DFT results

| formula | system | functional | remark | solution energy at the saddle point of the lowest-barrier hop, relative to bulk La [eV] |
|---|---|---|---|---|
| additional lanthanum atom in the amorphous Ta$_2$N matrix | relaxed from the largest voids, mean over sites | PBEsol on r2SCAN geometries | the same calculation in r2SCAN missed its lab check; a learned potential made the glass; other atoms move most in some hops; an estimate, as the glass settled further at some sites; single hops understate the barrier to diffusion | 3.04 |